Computed values

crystal; space group; case; theory; remark; result
Sc2Te3; C2/c; -; r2SCAN meta-GGA; -; maximum zone-centre phonon frequency ω_max of the modelled cell 258.6 cm^-1
monoclinic CdS (cadmium(II) sulfide); C2, no. 5; -; PET-OMat-S+D3(BJ) (machine-learned potential); -; maximum zone-centre phonon frequency ω_max of the modelled cell 312.9 cm^-1
tetragonal Mn3GaN (manganese gallium nitride); P-4m2, no. 115; constrained to the Mn3AgN lattice; MACE-MPA-0 (machine-learned potential); doubtful; maximum zone-centre phonon frequency ω_max of the modelled cell 505.1 cm^-1
orthorhombic LuSF; Cmcm, no. 63; -; r2SCAN meta-GGA; -; maximum zone-centre phonon frequency ω_max of the modelled cell 420.9 cm^-1
orthorhombic SrCu2Te2; Fmmm, no. 69; -; r2SCAN meta-GGA; -; maximum zone-centre phonon frequency ω_max of the modelled cell 149.1 cm^-1
Nb6MoW2Pt3; Immm; -; PET-OMat-S (machine-learned potential); doubtful: the cells may differ in a second way, such as a distortion that only some of them made, so their differences needn't come from the stated change; maximum zone-centre phonon frequency ω_max of the modelled cell 210.0 cm^-1
hexagonal LuSeH; P-6m2, no. 187; -; GGA-PBEsol; -; maximum zone-centre phonon frequency ω_max of the modelled cell 1140 cm^-1
orthorhombic Na3TaSe2S2; Fmm2, no. 42; -; r2SCAN meta-GGA; -; "maximum zone-centre phonon frequency ω_max of the modelled cell 419.1 cm^-1; formation energy referenced to the I-42m phases of Na3TaS4 and Na3TaSe4 0.875 meV per atom"
monoclinic NaTlSe3; Cm, no. 8; -; r2SCAN meta-GGA; doubtful: it relaxed to a cell whose proportions differ from the given one's by over 8%; maximum zone-centre phonon frequency ω_max of the modelled cell 247.6 cm^-1
triclinic Ga4AlAs2N3; P1, no. 1; -; r2SCAN meta-GGA; -; "maximum zone-centre phonon frequency ω_max of the modelled cell 610.9 cm^-1; formation energy referenced to the I-4 phases of Ga4AlN5 and Ga4AlAs5 216.8 meV per atom"
Al2S3; Cm; -; HSE06+D3(BJ); -; maximum zone-centre phonon frequency ω_max of the modelled cell 561.4 cm^-1
cubic Al8As7N; F-43m, no. 216; -; GGA-PBEsol; -; "maximum zone-centre phonon frequency ω_max of the modelled cell 431.0 cm^-1; formation energy referenced to the F-43m phases of AlAs and AlN 145.2 meV per atom"
cubic MgS (magnesium sulphide); F-43m, no. 216; -; GGA-PBEsol; -; maximum zone-centre phonon frequency ω_max of the modelled cell 333.7 cm^-1
orthorhombic Lu4Pd3PtP4; Fmm2, no. 42; -; SevenNet-0 (machine-learned potential); -; "maximum zone-centre phonon frequency ω_max of the modelled cell 322.1 cm^-1; formation energy referenced to the P-6m2 phases of LuPtP and LuPdP -2.755 meV per atom"
ZnIn2SnN4; Pmm2; -; r2SCAN meta-GGA; -; maximum zone-centre phonon frequency ω_max of the modelled cell 645.6 cm^-1
orthorhombic Ca2VO3; Immm, no. 71; uniaxially strained by -1.6% along [010]; HSE06 hybrid DFT; -; "maximum zone-centre phonon frequency ω_max of the modelled cell 524.0 cm^-1; largest atomic spin magnetic moment 2.409 μ_B; ΔE vs. the undeformed cell 2.674 meV per atom; uniaxial tensile stress (negative in compression) -4.468 GPa"
tetragonal IrNi2InC; P4/mmm, no. 123; -; MACE-MPA-0 (machine-learned potential); -; maximum zone-centre phonon frequency ω_max of the modelled cell 577.4 cm^-1
monoclinic InAlPSb; Pm, no. 6; -; r2SCAN meta-GGA; -; maximum zone-centre phonon frequency ω_max of the modelled cell 382.3 cm^-1
orthorhombic Mg2TiAl; F222, no. 22; -; MACE-MPA-0 (machine-learned potential); -; "maximum zone-centre phonon frequency ω_max of the modelled cell 285.5 cm^-1; formation energy referenced to the I4/mmm phases of Ti3Al and Mg3Al 107.4 meV per atom"
corundum-type Ti2O3; R-3c; -; PET-OMat-S (machine-learned potential); -; maximum zone-centre phonon frequency ω_max of the modelled cell 490.4 cm^-1
monoclinic CaMgHfZrN4; P2/m, no. 10; -; HSE06 hybrid DFT; -; "maximum zone-centre phonon frequency ω_max of the modelled cell 680.1 cm^-1; formation energy referenced to the P2/m phases of Mg2HfZrN4 and Ca2HfZrN4 40.56 meV per atom"
orthorhombic BiSbS2F2; Pmn2_1, no. 31; -; PET-MAD-S 1.6+D3(BJ) (machine-learned potential); -; maximum zone-centre phonon frequency ω_max of the modelled cell 343.5 cm^-1
3C-germanium carbide; -; -; r2SCAN meta-GGA; -; maximum zone-centre phonon frequency ω_max of the modelled cell 671.8 cm^-1
tetragonal NbAs (niobium monoarsenide); I4_1md, no. 109; -; PET-OMat-S (machine-learned potential); -; maximum zone-centre phonon frequency ω_max of the modelled cell 277.6 cm^-1